Computed values

We ran r²SCAN on RbAg2ZnF8 in P-1 and found that its magnetic polarization J is 0.061 T and its spin polarization P at the Fermi energy is 100 %.
We ran r²SCAN on Cr2FeNi9 in P4/mmm and found that its magnetic polarization J is 1.17 T and its spin polarization P at the Fermi energy is 24 %.
When TlCeMgS3 in Pnma is calculated with r2SCAN+rVV10, the magnetic polarization J is 0.079 T.
When Fe(BC4N4)2·2H2O in I-42d is calculated with r2SCAN+rVV10, the magnetic polarization J is 0.14 T.
When ScRu2In in P4/mmm is calculated with r²SCAN, the magnetic polarization J is 0.099 T and the spin polarization P at the Fermi energy is -45 %.
When K6HfF12 in R-3 is calculated with r²SCAN, the magnetic polarization J is 0.064 T and the spin polarization P at the Fermi energy is -100 %.
We ran r²SCAN on TaCoNi14 in Amm2 and found that its magnetic polarization J is 0.63 T and its spin polarization P at the Fermi energy is -71 %.
When Cs2K(CO3)2 in C2/m is calculated with r²SCAN, the magnetic polarization J is 0.058 T and the spin polarization P at the Fermi energy is -100 %.
We ran r²SCAN on TlCu2MnS4 in I-42m and found that its magnetic polarization J is 0.28 T and its spin polarization P at the Fermi energy is 100 %.
When HfCo4Cu in F-43m is calculated with r²SCAN, the magnetic polarization J is 0.90 T and the spin polarization P at the Fermi energy is -56 %.
When Fe3Co4Pt in P4/mmm is calculated with r²SCAN, the magnetic polarization J is 2.01 T and the spin polarization P at the Fermi energy is -53 %.
When YMgCo2Ge2 in P-3m1 is calculated with r²SCAN, the magnetic polarization J is 0.21 T and the spin polarization P at the Fermi energy is 1 %.
When TiCoNi in P-3m1 is calculated with r²SCAN, the magnetic polarization J is 0.37 T and the spin polarization P at the Fermi energy is 13 %.
When Cs2CdCrCl6 in I4/mmm is calculated with r2SCAN+U+rVV10, the magnetic polarization J is 0.17 T.
When La6P2N in P21/c is calculated with r2SCAN+rVV10, the magnetic polarization J is 0.020 T and the spin polarization P at the Fermi energy is -8 %.
We ran r2SCAN+rVV10 on Cs2Ce2NpS6 in C2/m and found that its magnetic polarization J is 0.16 T.
We ran r2SCAN+U on AgMgCrCl6 in P-31c and found that its magnetic polarization J is 0.17 T.
We ran r²SCAN on La3CuSi2 in Pnma and found that its magnetic polarization J is 0.14 T and its spin polarization P at the Fermi energy is 61 %.
When V2CoNiIr2Al2 in P-4m2 is calculated with r²SCAN, the magnetic polarization J is 0.46 T and the spin polarization P at the Fermi energy is 32 %.
We ran r²SCAN on Ni6Ga2H in Fm-3m and found that its magnetic polarization J is 0.13 T and its spin polarization P at the Fermi energy is -75 %.
We ran r2SCAN+U on Sr5MnFe4O10 in Cmmm and found that its magnetic polarization J is 0.17 T and its spin polarization P at the Fermi energy is -79 %.
When CsCl-type CoSi is calculated with r²SCAN, the magnetic polarization J is 0.51 T and the spin polarization P at the Fermi energy is -41 %.
When RbFeNbTe3 in P2_1/m is calculated with r2SCAN+rVV10, the magnetic polarization J is 0.13 T and the spin polarization P at the Fermi energy is 48 %.
When Mn2CrGa in P4/mmm is calculated with r²SCAN, the magnetic polarization J is 0.76 T and the spin polarization P at the Fermi energy is -3 %.
When AgBe2Cl6 in C2/c is calculated with r²SCAN, the magnetic polarization J is 0.060 T and the spin polarization P at the Fermi energy is -98 %.
When TiFeZn4 in F-43m is calculated with r²SCAN, the magnetic polarization J is 0.070 T and the spin polarization P at the Fermi energy is 18 %.
When ScZnIn in Imm2 is calculated with r²SCAN, the magnetic polarization J is 0.025 T and the spin polarization P at the Fermi energy is 17 %.
When Sc5Pt2Au2 in Cmce is calculated with r²SCAN, the magnetic polarization J is 0.050 T and the spin polarization P at the Fermi energy is -2 %.
We ran r2SCAN+U on HgPuV2O8 in C2/m and found that its magnetic polarization J is 0.23 T.
We ran r²SCAN on CuZnS2 in P-4m2 and found that its magnetic polarization J is 0.020 T and its spin polarization P at the Fermi energy is 4 %.
We ran r²SCAN on Mn3Pt12Zn in P4/mmm and found that its magnetic polarization J is 0.66 T and its spin polarization P at the Fermi energy is 21 %.
When RbKCuF4 in Cmcm is calculated with r²SCAN, the magnetic polarization J is 0.10 T and the spin polarization P at the Fermi energy is -100 %.